Calculated properties

Crystal	Symmetry	Case	Theory	Remark	Result
antimony tritelluride	-	Te PKA, tetradymite structure, 6 bonded Sb neighbours, 140-atom simulation cell, 0 K, lattice from r2SCAN+rVV10, PKA velocity along [0.61 -1 0.39 -0.08], misaligned 37° from the nearest bond direction, straight-line closest approach 1.6 Å to the Te atom 4.0 Å downstream	r²SCAN molecular dynamics	-	maximum kinetic energy of any atom other than the PKA at a recoil energy of 20.6 eV 3.7 eV
diffusion of the pair of substitutional Mg and a vacancy on Al sites along the coincidence interface of Al3Sc(111) with O-terminated α-quartz SiO2(0001)	-	matched at 3:4 surface cells, rotated by 30°, SiO2 strained by 1.7% and 1.7%	RPBE	the same calculation in r2SCAN missed its lab check; an idealized interface; a lower structure may exist	defect segregation energy, E_seg, from the Al3Sc bulk to the boundary (negative for attraction) -2.86 eV
thermal atomic layer deposition of Co on Co(0001) with Co[MeC(NMe)2]2 as precursor and H2O2 as co-reactant	-	doses: 10 Pa for 2 s then 100 Pa for 10 s, with 5 s purges, Me-amd: N,N'-dimethylacetamidinate	a mean-field microkinetic model on rev-vdW-DF2 (worse than guessing on published processes)	this model missed its lab check; may miss an oxide, with no Hubbard U; the model has no sink for the precursor's carbon, so any that stays limits growth; saturation is unsure, as dense layers rebuild the surface; rests on which adsorbates are assumed to crowd each other; the precursor may go on decomposing, so the real window may end far lower; the film may be impure	bottom of the ALD process temperature window, scan of 50–400 °C 325 °C
amorphous In-Ga oxide (In:Ga = 3:1)	-	O atom (bonded to 3 In and 1 Ga at 2.00 to 2.26 Å), defect-free, quenched sample 5	r2SCAN	such values missed their lab check; a learned potential made the glass	oxygen-17 quadrupolar coupling C_Q -0.84 MHz; quadrupole asymmetry parameter η 0.73
amorphous In-Ga-Zn oxide (In:Ga:Zn = 3:2:1)	-	O atom (bonded to 1 In and 2 Ga; 2.94 Å from the defect) at an O vacancy (charge +2; the missing O was bonded to 4 In; nearest metals In at 2.4 Å, In at 2.4 Å, In at 2.6 Å, In at 2.7 Å and Ga at 3.3 Å)	r2SCAN	not checked against measurements; a learned potential made the glass; includes a lasting rearrangement of the glass; without the cell's charged background, about 0.2 eV higher per unit of positive charge; with the core hole its sign may differ	initial-state O 1s core-level binding energy shift relative to the O average in the defect-free film -0.01 eV; O 1s binding energy shift without final-state effects, relative to the same atom in the absence of the defect -0.11 eV
monoclinic HfO2	P21/c	F on O's site next to Lu on Hf's site, charge -1, spin 1/2, on the O site with 3 Hf at a mean 2.08 Å, about C1 symmetry, nucleus: Lu with 6 O at 2.14 to 2.32 Å and 1 F at 2.23 Å, part of the defect, 4.22 Å from the atom with the most spin	HSE06	the isotropic part lacks core polarization	¹⁷⁵Lu isotropic hyperfine coupling constant A_iso -0.20 MHz; anisotropic ¹⁷⁵Lu hyperfine constant b (A∥ = a + 2b) 0.14 MHz
monoclinic zirconium oxide	#14	defect pair of a Ge dopant on a Zr site and a Sc dopant on a Zr site, charge state -1	r2SCAN	such values missed their lab check, which had only other elements	initial-state Zr 3d BE shift vs. pristine bulk (one atom, 3.0 Å from defect center) -0.34 eV; initial-state Zr 3d BE shift vs. pristine bulk (one atom, 4.0 Å from defect center) -0.35 eV; initial-state Zr 3d BE shift vs. pristine bulk (one atom, 4.3 Å from defect center) -0.18 eV
a-InGaZnO4 (cooling rate 3 K/ps)	-	O atom (bonded to 2 In and 2 Zn; 3.15 Å from the defect) at an O vacancy (charge +2; the missing O was bonded to 1 In and 1 Ga; nearest metals In at 2.3 Å, Zn at 2.9 Å, Ga at 3.1 Å, In at 3.2 Å and In at 3.3 Å)	r2SCAN	not checked against measurements; a learned potential made the glass; includes a lasting rearrangement of the glass; without the cell's charged background, about 0.2 eV higher per unit of positive charge; with the core hole its sign may differ	initial-state O 1s core-level binding energy shift relative to the O average in the defect-free film 0.81 eV; O 1s binding energy shift without final-state effects, relative to the same atom in the absence of the defect 0.48 eV
GaMe3 adsorbed on GaN(0001), with three Cl for every four top Ga atoms	-	undissociated, 0.95 molecules/nm²	r²SCAN+rVV10	partly dissociated, with a bond stretched by over 18%; the slab has an unscreened polarization field; at best metastable, as a reacted form is lower in r2SCAN+rVV10; a bond of the surface opens	closest bonding distance of adsorbate Ga to surface Cl 2.45 Å; closest bonding distance of adsorbate C to surface Ga 1.99 Å; maximum adsorption-induced Ga–C bond length change 0.423 Å
GeH4 on a Ge(100)-(2×1) slab whose dimers each hold one OH and one H, with all OH on the same side of the row	-	undissociated, 0.78 molecules/nm²	HSE06-D3//r²SCAN+rVV10	not checked against measurements	adsorption energy, defined as E(adsorbate/surface) − E(surface) − E(free adsorbate) -0.36 eV
GaAlSb2	#115	interstitial H, ordered alloy	r²SCAN+rVV10 with HSE06 band edges	a lower state may be missing; such peaks were too low in GaN	PL peak position for radiative hole capture by the 0 charge state 0.59 eV
polar Pca2_1 Hf0.5Zr0.5O2(001) slab between the (110) faces of two tungsten electrodes shorted together	-	8 cation planes thick, ordered alloy, bcc W strained to fit the film, abrupt single-domain model, polarization counted from cubic fluorite, with 1 O added for each outermost cation at its top interface, at the top electrode	LDA on r²SCAN+rVV10 geometries	the same calculation in r2SCAN+rVV10 missed its lab check; includes any change in the interface's bonding	ΔΦ_B for electrons (P away from electrode − P toward electrode) 0.52 eV